Simulation summary

At the an estimate of Eu²⁺'s light (r2SCAN+U ΔSCF and a learned potential's force constants) level, SrAlSiN₃ (Cc, #9) shows a predicted Stokes shift ΔS for Eu²⁺ of 0.34 eV and an est. emission FWHM (Eu²⁺, 300 K) of 235 meV.